Calculated properties

DFT (PBEsol) gives Co2Cu3Fe3 [Pm] an atomic volume of 11 Å^3/atom. DFT (PBEsol) gives AuAg4CuSn4 [Pm] (+1% biaxial strain in the (100) plane, other dimensions held) a mean nearest-neighbor separation of 2.781 Å, a minimum distance from Ag to its nearest neighbors of 2.695 Å and a d_max from Ag to its first coordination shell of 3.533 Å. r2SCAN meta-GGA predicts that In4PAs3 [Amm2] has an atomic volume of 28 Å^3/atom. PBEsol+D3 predicts that As4Se2S3 [C2/c] (-3.6% uniaxial strain along [100]) has an effective mass of electrons of 0.57 m_e. optB88-vdW predicts that As2Se5 [C2/m] (remark: doubtful: it includes the strain energy of another functional's geometry) has an enthalpy of formation of 0.0 eV atom⁻¹. DD-RSH-CAM predicts that C4H3F2N [Pbca] has a calculated electronic band gap of 6.8 eV. PET-OMat-S (machine-learned potential) gives LuMn6Se8 [Fm-3m] (+1% uniaxial strain along [111]) (remark: not the ground state) a ΔE vs. the undeformed cell of 0.284 meV atom⁻¹ and a tension-positive uniaxial stress of 0.301 GPa. HSE06 hybrid DFT gives ZrNi2Si2 [I4/mmm] (+2% biaxial strain in the (001) plane) a calculated electronic band gap of 0.0 eV. MGGAC gives Hf2Zr3Se4Te6 [Cm] (-4.5% uniaxial strain along [100]) a density of states N(E) averaged over approximately EF ± 0.4 eV of 0.149 states/eV per atom. HSE06 hybrid DFT gives CaHgGe [P6_3/mmc] a density of states N(E) averaged over approximately EF ± 0.2 eV of 0.073 states/eV per atom. SevenNet-0 (machine-learned potential) gives BaHgPb [P6_3/mmc] an elastic modulus C44 of 11.13 GPa, a Poisson's ratio from the Hill-averaged bulk and shear moduli of 0.340, a longitudinal wave speed cL in a polycrystal of 2.150 km/s, a transverse elastic wave velocity in the polycrystal of 1.059 km/s and a θD from the mean sound velocity of 107.0 K. HSE06+D3(BJ) predicts that Hf3Se4Te2 [C2/m] (at 0.5 GPa) has a calculated electronic band gap of 0.4 eV.